Computed values

compound	case	method	remark	base-10 logarithm of the uptake rate on Cu(111) relative to AlN at 150 °C	base-10 logarithm of the uptake rate on Cu(111) relative to AlN at 250 °C
clean Cu(111) vs. AlN(0001) with 75% of the top-layer Al atoms capped by NH2 and the other 25% by NH3	initial uptake of tetrakis(tert-butoxo)hafnium with no inhibitor, under 10 Pa of precursor	transition-state theory on r2SCAN+rVV10 (no better than guessing on published processes)	this method missed its lab check on sticking probabilities; first steps on ideal surfaces, not a film's selectivity; this approach missed its lab check on selectivity	11.4	10.3